| compound | symmetry | case | theory | remark | result |
|---|---|---|---|---|---|
| monoclinic CdSe$_{6}$Sn$_{5}$ | C2/m | - | DFT-PBEsol | - | G$_{VRH}$ 24.62 GPa; VRH Young's modulus 64.42 GPa; ν$_{H}$ 0.308; aggregate compressional wave velocity V$_{P}$ 3.743 km/s; transverse wave speed c$_{T}$ in a polycrystalline solid 1.971 km/s; Debye temperature from elastic wave velocities 222.2 K |
| orthorhombic Si$_{8}$TiW$_{2}$Zr | C222 | neutral vacant silicon site (next to 9 Si, 1 Ti, 2 W and 2 Zr), supercell size: 24 atoms | DFT (r2SCAN) | - | mean outward displacement of first-shell atoms from the defect site -0.021 Å; displacement d$_{max}$ of the most displaced host atom 0.101 Å |
| inverse spinel In$_{2}$MgO$_{4}$ | Imma | - | DD-RSH-CAM | - | calculated widest DOS gap near the Fermi level E$_{F}$ 4.298 eV; calculated occupied-unoccupied gap 4.298 eV |
| cubic AsPdRu | F$\bar{4}$3m | (110) surface, 12.1 Å slab | r2SCAN+SOC | - | density of states within about 0.2 eV of the Fermi energy 0.641 states/eV per atom |
| cubic IrPt$_{4}$Rh$_{3}$Sc$_{4}$Zn$_{4}$ | P$\bar{4}$3m | - | OFR2 | doubtful: it includes the strain energy of another functional's geometry | mixing energy relative to ScRhPtZn and ScIrPtZn in the F$\bar{4}$3m structure 0.136 meV/atom |
| trigonal BiCdCl$_{6}$K | P312 | neutral vacant chlorine site, 27-atom supercell, referenced to the pure elements | r2SCAN+D3(BJ) | - | formation energy 3.2 eV |
| TiFeP | Pnma | (001) surface, 13.4 Å film | PBEsol+DMFT | - | highest long-lived on-site d-electron moment in the paramagnetic (PM) phase 1.129 μ_B; largest instantaneous d-shell magnetic moment 1.977 μ_B; quasiparticle mass enhancement 1.830 |
| alpha-GeMg$_{2}$O$_{4}$ | - | - | DFT (r2SCAN) | - | ΔE$_{f}$ -2.6 eV per atom |
| monoclinic IrK$_{2}$O$_{4}$ | C2/m | (001) surface, 17.4 Å slab | r2SCAN+D3(BJ) | doubtful: it includes the strain energy of another functional's geometry | specific surface energy 0.6 J m⁻² |
| tetragonal Pd$_{4}$Sc$_{5}$Zn | P4/mmm | (101) surface, 9.6 Å slab | DFT (LDA) | - | electron work function 4.0 eV |
| tetragonal BiZr$_{8}$ | I4/mmm | (001) surface, 6.3 Å slab | hybrid DFT (HSE06) | - | calculated energy gap 0.0 eV |
| Na2SnI2Cl2 | Cmmm | - | DFT (LDA) | doubtful | conduction-band effective mass 0.38 m0 |